DFT-r2SCAN run on LaAuSi3 (space group P2/m) finished: permittivity at 633 nm (ε1) = 6.2, permittivity at 633 nm (ε2) = 22
DFT-r2SCAN run on BaLaMg2 (space group P4/mmm) finished: permittivity at 633 nm (ε1) = -3.5, permittivity at 633 nm (ε2) = 14
DFT-r2SCAN run on Ta3Si2 (space group P4/mbm) finished: permittivity at 633 nm (ε1) = -0.54, permittivity at 633 nm (ε2) = 22
DFT-r2SCAN run on La2RhSn2 (space group C2/m) finished: permittivity at 633 nm (ε1) = 5.6, permittivity at 633 nm (ε2) = 16
DFT-r2SCAN run on Sc2CuZn3 (space group Pmm2) finished: permittivity at 633 nm (ε1) = -9.1, permittivity at 633 nm (ε2) = 12
DFT-r2SCAN run on CaLaMgAg (space group P4mm) finished: permittivity at 633 nm (ε1) = -6.4, permittivity at 633 nm (ε2) = 11
DFT-r2SCAN run on Li2Mn2As2H (space group I4/mmm) finished: permittivity at 633 nm (ε1) = 2.8, permittivity at 633 nm (ε2) = 7.5
DFT-r2SCAN run on Sc3AuGa2 (space group P4/mmm) finished: permittivity at 633 nm (ε1) = -2.8, permittivity at 633 nm (ε2) = 22
DFT-r2SCAN run on Sc4C2PS (space group P-6m2) finished: permittivity at 633 nm (ε1) = 8.4, permittivity at 633 nm (ε2) = 8.1
DFT-r2SCAN run on Ca5Cu3 (space group P4/mmm) finished: permittivity at 633 nm (ε1) = -10, permittivity at 633 nm (ε2) = 6.0
DFT-r2SCAN run on Sr2Au3In4Sn (space group P-4m2) finished: permittivity at 633 nm (ε1) = -9.1, permittivity at 633 nm (ε2) = 16
r2SCAN+rVV10 run on CuBi (space group Pmma) finished: permittivity at 633 nm (ε1) = -1.6, permittivity at 633 nm (ε2) = 19
DFT-r2SCAN run on RhGe4P4 (space group P1) finished: permittivity at 633 nm (ε1) = 15, permittivity at 633 nm (ε2) = 4.3
r2SCAN+rVV10 run on RbK2Te3 (space group Cmcm) finished: permittivity at 633 nm (ε1) = 0.56, permittivity at 633 nm (ε2) = 0.28
DFT-r2SCAN run on Ca3Pt4In7 (space group C2/m) finished: permittivity at 633 nm (ε1) = -13, permittivity at 633 nm (ε2) = 17
DFT-r2SCAN run on Sr2Cu15Zn2 (space group R-3m) finished: permittivity at 633 nm (ε1) = -12, permittivity at 633 nm (ε2) = 9.0
r2SCAN+rVV10 run on Ag2AuSbSe4 (space group I-4) finished: permittivity at 633 nm (ε1) = 8.1, permittivity at 633 nm (ε2) = 3.4
DFT-r2SCAN run on YPd5Sn (space group P4/mmm) finished: permittivity at 633 nm (ε1) = -0.21, permittivity at 633 nm (ε2) = 29
DFT-r2SCAN run on Hf2Zn3Al (space group Fmmm) finished: permittivity at 633 nm (ε1) = 3.0, permittivity at 633 nm (ε2) = 17
DFT-r2SCAN run on ScIrGa4Al (space group P4/mmm) finished: permittivity at 633 nm (ε1) = -2.9, permittivity at 633 nm (ε2) = 20
DFT-r2SCAN run on Hf4S (space group P2/c) finished: permittivity at 633 nm (ε1) = 5.1, permittivity at 633 nm (ε2) = 24
DFT-r2SCAN run on Sr5Zn6 (space group Cmmm) finished: permittivity at 633 nm (ε1) = -9.7, permittivity at 633 nm (ε2) = 8.6
DFT-r2SCAN run on SrCu2Sn2 (space group I4/mmm) finished: permittivity at 633 nm (ε1) = 5.5, permittivity at 633 nm (ε2) = 11
DFT-r2SCAN run on Sc2Mg2Ag (space group I4/mmm) finished: permittivity at 633 nm (ε1) = -7.8, permittivity at 633 nm (ε2) = 14
DFT-r2SCAN run on TiFe4Al8 (space group I4/mmm) finished: permittivity at 633 nm (ε1) = 1.6, permittivity at 633 nm (ε2) = 15
DFT-r2SCAN run on Ba6PdPtIn (space group P312) finished: permittivity at 633 nm (ε1) = -7.0, permittivity at 633 nm (ε2) = 9.6
DFT-r2SCAN run on Nb2FeB2 (space group Immm) finished: permittivity at 633 nm (ε1) = 3.6, permittivity at 633 nm (ε2) = 21
DFT-r2SCAN run on Y2ZnIn3 (space group Fmmm) finished: permittivity at 633 nm (ε1) = 4.7, permittivity at 633 nm (ε2) = 23
DFT-r2SCAN run on SrMg6Ag6 (space group Immm) finished: permittivity at 633 nm (ε1) = -18, permittivity at 633 nm (ε2) = 5.9
DFT-r2SCAN run on AgAu2Bi (space group P4/mmm) finished: permittivity at 633 nm (ε1) = -8.9, permittivity at 633 nm (ε2) = 20
DFT-r2SCAN run on MgRhAu (space group Cm) finished: permittivity at 633 nm (ε1) = -3.8, permittivity at 633 nm (ε2) = 16
DFT-r2SCAN run on Pd3PtCu3 (space group R-3) finished: permittivity at 633 nm (ε1) = -12, permittivity at 633 nm (ε2) = 19